Calculated properties

We ran HSE06-D3(BJ)//r2SCAN+rVV10 with a ωB97M-V cluster correction on the reaction SiH3(g) + H* → SiH4(g) (abstraction by a radical) at a surface Si atom that is rebonded to a step on stepped H-covered Si(001)-(2×1) with SB steps of the rebonded type (4.73 nm² cell) (remark: not checked against measurements) and found that its E_rxn (separated products vs. separated reactants) is -0.54 eV, its reaction energy ΔE, separated reactants → adsorbed products (before desorption) is -0.85 eV and its desorption energy of the gaseous product is 0.31 eV.
When a gain peak (mostly the antisymmetric Si-N stretch of N bonded to Hf and two Si) in the infrared difference spectrum (after less before, reacting groups only, field normal to the surface, 20 cm-1 line width) of the step N-H* + N-Hf(NH2)3* → (N)2Hf(NH2)2* + NH3 (earlier: HfCl4 binds at N-H and loses Cl as HCl, then NH3 replaces the grafted group's Cl with NH2, releasing HCl (three times)) on β-Si3N4(0001) with 6.0 NH2 and 6.0 NH per nm² (1.5 nm² cell) is calculated with r2SCAN+rVV10 (remark: such values missed their lab check in r2SCAN+rVV10; the product may have lower forms), the ω_harm is 1128 cm^-1.
We ran PBEsol on r2SCAN geometries on rhenium in place of an molybdenum atom in amorphous Mo2C (mean over sites) (remark: not checked against measurements; a learned potential made the glass) and found that its E_sub (vs. bulk Re and bulk Mo) is 0.24 eV.
When RP-structured Sr4Hf3O10 ((001) film at 0% biaxial strain, space group P21/c, the ideal Ruddlesden-Popper cell's axes a ≤ b) is calculated with DFT-PBEsol (remark: the same calculation in PBEsol on the r2SCAN+rVV10 structure missed its lab check; the Ruddlesden-Popper cell can't hold tilts that may lower it), the electronic contribution to the permittivity along a is 4.28, the high-frequency relative permittivity ε∞ in the b direction is 4.28 and the c-axis electronic dielectric constant is 4.25.
When an O atom (bonded to 3 Ga; 2.58 Å from the defect) at an O vacancy with two H 2.2 and 4.7 Å away (charge +2; as one H on metal and a hydroxyl; the missing O was bonded to 2 In, 1 Ga and 1 Zn; the metals nearest to the vacant site are Zn at 2.0 Å, Ga at 2.1 Å, In at 2.5 Å, In at 2.9 Å and Ga at 3.2 Å) in amorphous oxide with a metal composition of In:Ga:Zn = 1:2:1 is calculated with DFT-r2SCAN (remark: such values missed their lab check; a learned potential made the glass), the ¹⁷O quadrupolar coupling constant C_Q is 5.35 MHz and the EFG asymmetry parameter η is 0.04.
We ran ωB97M-V/SMD//B3LYP-D4 with no outer waters on the aqueous conversion of [Co(C6H18N4)(H2O)2]²⁺ (octahedral, quartet, ligand bound by 4 amine N) to [Co(C6H18N4)(H2O)]²⁺ (trigonal bipyramidal, quartet, ligand bound by 4 amine N) (balanced by liquid water; ligand, in any protonation state: triethylenetetramine) (remark: not checked against measurements) and found that its standard Gibbs energy change at 25 °C is 4.0 kJ mol⁻¹.
When an In atom (bonded to 3 N, and to O of the surface) of intact adsorbed In(NMe2)3 on a-InGaZnO4 (6.9 OH/nm²) (coverage 0.86 per nm²) is calculated with PBEsol ΔSCF on r2SCAN+rVV10 geometries (remark: its lab check passed, but had no case like this; one small patch, and a learned potential made the glass; the surface is metastable, as it has a lower form), the XPS chemical shift of In 3d5/2 from the substrate component is 1.16 eV.
When an ordered monolayer of the carboxylic acid C7H5F9O2 (R-COOH → RCOO* + H*, R = 1H,1H,2H,2H-perfluorohexyl, H* on a surface anion) on bare α-Al2O3(0001) (2.04 molecules per nm², 2 per cell) is calculated with BEEF-vdW on rev-vdW-DF2 geometries (remark: this kind of calculation missed its lab check; such changes were mostly too negative; includes a rearrangement of the surface; a surface atom has sunk, which raises the work function, and another form may be as low), the change in work function after coating, taken as the vacuum-level step with band bending neglected is -0.26 eV.
We ran rev-vdW-DF2 on adsorbed AlH2Cl on Al/Ru-terminated RuAl(110) (remark: this method missed its lab check on binding energies) and found that its harmonic free energy of adsorption at 10 Pa and 200 °C is -2.62 eV, its harmonic free energy of adsorption at 10 Pa and 300 °C is -2.38 eV and its harmonic free energy of adsorption at 10 Pa and 400 °C is -2.14 eV.
We ran RPBE on r2SCAN geometries on vacancy-mediated Hf diffusion in tetragonal Ru2Al3 in No. 139 (starting from Hf on Ru's site and a vacancy of Ru, whose lowest pair has Hf moved to Al's site) (remark: not checked against measurements; an upper bound; activation energies built on it missed their lab check) and found that its migration energy in the (001) plane is 2.88 eV, its upper limit on the migration energy for diffusion in all three dimensions is 6.30 eV and its highest saddle-point energy for solute jumps, relative to the most stable solute–vacancy pair is 1.61 eV.
We ran DFT-r2SCAN on a Zn atom (bonded to 4 O at 1.93 to 2.05 Å) in a-InZnO (In:Zn = 1:3) (defect-free, quenched sample 5) (remark: such values missed their lab check; a learned potential made the glass; the sign means little, as η is near 1) and found that its C_Q(⁶⁷Zn) is 21.0 MHz and its EFG asymmetry parameter η is 0.91.
When the aqueous equilibrium [Ba(H2O)9]²⁺ + C10H12N2O8⁴⁻ ⇌ [Ba(C10H12N2O8)(H2O)2]²⁻ + 7 H2O (ligand, in any protonation state: ethylenediaminetetraacetate) is calculated with PBE0-D3(BJ)/SMD//B3LYP-D4 with 12 explicit outer waters (remark: the same calculation in ωB97M-V/SMD missed its lab check; the method's mean absolute error on like measurements is 3.3 log units), the log₁₀ K_bind (25 °C) is 20.8.
When an isolated W adatom on Cu(100) with 25% Ge in the top layer is calculated with r2SCAN+rVV10 (remark: the adatom is metastable, as it's lower once it enters or rearranges the surface; functionals disagree on its spin; the added element's arrangement is assumed), the adatom–surface-atom exchange energy is -2.202 eV.
We ran DFT (LDA) on calcium- and niobium-codoped wurtzite GaN, with 25% and 12.5% of cation sites occupied, respectively (stress-free, one quasi-random Ga30Ca12Nb6N48 cell) (remark: not checked against measurements) and found that its lattice parameter a is 3.327 angstrom and its c-axis lattice parameter is 5.332 angstrom.
When P migration by the interstitial mechanism in Ni2Al3 in P-3m1 (at rest P takes a site of Al and pushes that atom out, in the fastest direction, within the (001) plane, under 1 bar of P2, as if the solution stayed dilute and no compound formed) is calculated with r2SCAN + harmonic transition-state theory (remark: not checked against measurements; one saddle of the network is mostly a move of host atoms, with an assumed prefactor), the base-10 logarithm of the permeability in atoms per meter per second at 100 °C is 5.0, the base-10 logarithm of the permeability in atoms per meter per second at 400 °C is 10.8 and the base-10 logarithm of the permeability in atoms per meter per second at 800 °C is 13.5.
We ran DFT-r2SCAN on a near-interface V_P at the HfO2/InP(001) interface, In-terminated (2.0 Å into the InP from interface 2, the lower cation-terminated (001) face of InP against HfO2, at a site bonded to 4 In) (remark: one site in one model; includes a wider rearrangement of the stack; the same calculation in HSE06 missed its lab check) and found that its effective Hubbard correlation energy U of the defect at charge +1 is 0.90 eV, its effective Hubbard correlation energy U of the defect at charge 0 is 0.06 eV and its effective Hubbard correlation energy U of the defect at charge -1 is 0.50 eV.
When a substrate-free Hf0.5Zr0.5O2 film 6 cation layers thick, cut parallel to the (111) plane of the monoclinic P21/c crystal (Hf and Zr in alternate planes, bare, doped with 1 Sr for Hf and 1 O vacancy per 49 Å² cell, dopants in the outermost cation layer) is calculated with r2SCAN+rVV10 (remark: not checked against measurements), the mean doping-induced bond-vector change in cation layer 1 from the dopant-side face is 0.51 angstrom, the mean doping-induced bond-vector change in cation layer 2 from the dopant-side face is 0.21 angstrom, the mean doping-induced bond-vector change in cation layer 3 from the dopant-side face is 0.04 angstrom, the mean doping-induced bond-vector change in cation layer 4 from the dopant-side face is 0.01 angstrom, the mean doping-induced bond-vector change in cation layer 5 from the dopant-side face is 0.00 angstrom and the mean doping-induced bond-vector change in cation layer 6 from the dopant-side face is 0.00 angstrom.
We ran DD-PBE0 on HSE06 geometries on a N-site vacancy complexed with Zr substituting for Al (V_N–Zr_Al) in wurtzite aluminum nitride (charge 0, spin 1, about Cs symmetry, nucleus: Zr with 4 N at 2.10 to 2.86 Å, part of the defect and with the most spin) (remark: hardly checked against measurements for such a metal; much of the isotropic part may be the PAW potential's error; the isotropic part is numerically unsure by about 3 MHz; the orbital term is left out, and may be large; the isotropic part lacks core polarization) and found that its ⁹¹Zr isotropic hyperfine coupling constant is 16.4 MHz.
We ran a mean-field microkinetic model on r2SCAN+rVV10//rev-vdW-DF2 (worse than guessing on published processes) on thermal ALD of CuAl2 on Al/Cu-terminated θ-CuAl2(101) from [CuCl]3, then Al(N(CH3)2)3, then H2 (doses: 10 Pa for 2 s then 100 Pa for 10 s then 100 Pa for 10 s, with 5 s purges) (remark: this model missed its lab check; growth may be false or begin too cold, as the functionals may put it too far downhill; growth from the precursor alone may be false; saturation is unsure, as dense layers rebuild the surface; no growth of CuAl2) and found that its net areal density of Al atoms added per cycle at 100 °C is 0.00 atoms/nm² and its net areal density of Cu atoms added per cycle at 100 °C is 0.0072 atoms/nm².
When the reaction Mo(CH2CHCH2)Cp(CO)2* → Mo(CH2CCH2)Cp(CO)2* + H* on Mo(321) is calculated with rev-vdW-DF2 (remark: this method missed its lab check; an adsorbate's ring lies on the surface, and has nearly left its metal; the barrier may be too low, as DFT didn't follow the whole path; the barrier may be far too high, as the path may not begin at the reactant's lowest pose), the forward activation barrier from the adsorbed reactant is 0.78 eV.
When an O atom (bonded to 4 In; 2.36 Å from the defect) at interstitial H (charge -1; as a hydroxyl; nearest metals Ga at 2.4 Å, In at 2.6 Å, In at 2.7 Å, In at 2.8 Å and In at 2.9 Å) in amorphous In-Ga oxide (In:Ga = 3:1) is calculated with LAK on r2SCAN geometries (remark: such values missed their lab check; a learned potential made the glass; metals trap two of the electrons, and in HSE06 such forms are almost never as stable as charge +1; includes a lasting rearrangement of the glass), the ¹⁷O quadrupolar coupling constant C_Q is 2.13 MHz.
We ran harmonic transition-state theory on optB88-vdW//rev-vdW-DF2 on the reaction SiH2Cl2* → SiH2Cl* + Cl* on Ru/Si-terminated CsCl-type RuSi(110) precovered with 6.2 CO per nm² (0.97 nm² cell) (remark: the same calculation in rev-vdW-DF2 missed its lab check on clean surfaces' barriers) and found that its log10 of the forward rate coefficient in s⁻¹ at 200 °C is 2.7, its log10 of the forward rate coefficient in s⁻¹ at 300 °C is 4.4, its log10 of the forward rate coefficient in s⁻¹ at 400 °C is 5.6 and its log10 γ (reaction probability per gas-phase collision with the surface, no blocking by the layer, 300 °C) is -4.2.
When Ni at an interstitial site (Ni_i) in cubic ordered In0.25Al0.75P in No. 215 (an ordered alloy) is calculated with DFT-HSE06 (remark: a lower state may be missing; this method missed its lab check), the lowest stable charge state q is 0.00 e.
When H_i near the interfaces of Hf0.5Zr0.5O2 with a SiO2 interlayer on Si(001) (3.1 Å into the amorphous Hf0.5Zr0.5O2 from interface 2, the first interface of SiO2 with Hf0.5Zr0.5O2, bonded to 1 O at charge +1, bonded to 2 Hf + 1 Zr at charge -1) is calculated with TASK (remark: one site in one model; one charge is only metastable; the glass itself may hold the carrier; the H stays a proton, with its electrons on the stack's own atoms; the same calculation in HSE06 missed its lab check), the +1/0 CTL with respect to the VBM of Si is 1.44 eV.
When a Cl atom (bonded to Al, and to Ge of the surface) of intact adsorbed AlMe2Cl on pristine p(2×2)-reconstructed Ge(100) with buckled dimers (coverage 0.78 per nm²) is calculated with HSE06 ΔSCF on r2SCAN+rVV10 geometries (remark: not checked against measurements; at best metastable, as a reacted form is lower), the ΔEB(Cl 2p3/2) relative to gaseous Me2AlCl, Cl bonded to Al is -1.56 eV.
We ran harmonic transition-state theory on rev-vdW-DF2 on the reaction SiCl4* → SiCl3* + Cl* on Si-terminated CoSi2(111) precovered with 1.8 PF3 per nm² (1.12 nm² cell) (remark: this method missed its lab check on clean surfaces' barriers; may be too fast, as any rise to the separated fragments isn't counted) and found that its log10 of the forward rate coefficient in s⁻¹ at 200 °C is -0.9, its log10 of the forward rate coefficient in s⁻¹ at 300 °C is 1.5, its log10 of the forward rate coefficient in s⁻¹ at 400 °C is 3.1 and its log10 γ (reaction probability per gas-phase collision with the surface, no blocking by the layer, 300 °C) is -10.3.
We ran TASK on r2SCAN geometries on orthorhombic Pmc2₁ MgZnO2 with Ga at 2.6×10²¹ cm⁻³ on 12.5% of Zn sites (ordered alloy, periodic array of neutral dopants, at the undoped r2SCAN lattice, no spin-orbit coupling) (remark: not checked against measurements) and found that its EF − EC (undoped host with the same number of electrons in jellium) is 1.511 eV.
We ran harmonic transition-state theory on rev-vdW-DF2 on the reaction Ni(acac)* → Ni* + acac* on Ni/Si-terminated NiSi(010) (axes b < a < c) (acac: acetylacetonate) (remark: this method missed its lab check on barriers; the surface itself rearranges; no saddle was found on the path) and found that its log10 of the forward rate coefficient in s⁻¹ at 200 °C is 6.9, its log10 of the forward rate coefficient in s⁻¹ at 300 °C is 8.2, its log10 of the forward rate coefficient in s⁻¹ at 400 °C is 9.2 and its log10 of the site-normalized backward rate constant in s⁻¹ at unit coverages, 300 °C is -3.4.
When the bcc W(110) / Mo-terminated A15 Mo3Al(001) junction (listed from the bottom up, matched at 14:4 surface cells, strained by up to 2.6%, close-packed rows parallel) is calculated with DFT-r2SCAN (remark: an idealized interface; the two crystals' first layers interlock), the interlayer separation at the W/Mo3Al interface, W underneath is 0.43 angstrom.
We ran transition-state theory on HSE06-D3(BJ)//r2SCAN+rVV10 on the ligand transfer F* + B(CH3)3 → CH3* + BF(CH3)2, which hands CH3 to a top Hf atom (originally bonded to 6 F) on HfF4 in the amorphous phase (1.39 nm² cell) (remark: r2SCAN+rVV10 missed its lab check on barriers; a lower path may exist; one site of one small amorphous model; the products lie above the transition state) and found that its log10 r (r in s⁻¹ per free site) from the gas phase at 1 Torr, 150 °C is -4.6, its log10 r (r in s⁻¹ per free site) from the gas phase at 1 Torr, 250 °C is -3.9, its log10 r (r in s⁻¹ per free site) from the gas phase at 1 Torr, 350 °C is -3.4, its base-10 logarithm of the forward rate constant in s⁻¹ at 150 °C, with the adsorbed state as the initial state is 2.7, its base-10 logarithm of the forward rate constant in s⁻¹ at 250 °C, with the adsorbed state as the initial state is 4.2 and its base-10 logarithm of the forward rate constant in s⁻¹ at 350 °C, with the adsorbed state as the initial state is 5.3.
When gaseous Ta(NtBu)Cl (name: (tert-butylimido)chlorotantalum) is calculated with binary-encounter-Bethe (BEB) theory on G0W0 levels//ωB97X-D3(BJ) (remark: not checked against measurements; spin-contaminated), the Maxwellian electron-impact ionization rate coefficient at Te = 2 eV is 1.3e-15 m³/s, the Maxwellian electron-impact ionization rate coefficient at Te = 3 eV is 7.5e-15 m³/s, the Maxwellian electron-impact ionization rate coefficient at Te = 5 eV is 4e-14 m³/s and the Maxwellian electron-impact ionization rate coefficient at Te = 10 eV is 1.8e-13 m³/s.
When an In atom (neighbours O at 2.08, 2.13, 2.18, 2.26 and 2.30 Å; H at 1.84 Å; nearest metal Ga at 3.09 Å; 1.84 Å from the defect) at an O vacancy holding one H (charge -1; as H on metal; the missing O was bonded to 1 In and 2 Ga; nearest metals Ga at 1.6 Å, Ga at 1.6 Å, In at 2.3 Å, In at 3.4 Å and Ga at 3.6 Å) in a-InGaO (In:Ga = 1:1) is calculated with DFT-r2SCAN (remark: not checked against measurements; a learned potential made the glass; metals trap two of the electrons, and in HSE06 such forms are almost never as stable as charge +1; without the cell's charged background, about 0.2 eV higher per unit of positive charge; with the core hole its sign may differ), the In 1s binding energy shift in the initial-state approximation, relative to the In mean in the pristine film is -0.10 eV and the ΔEB(In 1s, initial state) with respect to the same site in the defect-free cell is 0.21 eV.